DFT results

When an O atom (bonded to 1 In, 1 Ga and 1 Zn; to 2 In and 1 Ga without the defect; 3.34 Å from the defect) at an O vacancy (charge 0; the missing O was bonded to 3 In and 1 Ga; nearest metals In at 1.6 Å, In at 2.2 Å, In at 2.5 Å, Ga at 2.6 Å and Zn at 3.4 Å) in InGaZnO₄ (amorphous, low density, 4.75 g/cm³) is calculated with r²SCAN (remark: such values missed their lab check; a learned potential made the glass), the ¹⁷O quadrupolar coupling constant C_Q is 4.42 MHz and the asymmetry ηQ of the quadrupole coupling tensor is 0.85.